| formula | symmetry | theory | remark | mixing enthalpy with respect to Pnma ZrSi and Pnma ZrGe [meV/atom] |
|---|---|---|---|---|
| Zr2SiGe | Pmn21 | TM | doubtful: it includes the strain energy of another functional's geometry | 9.466 |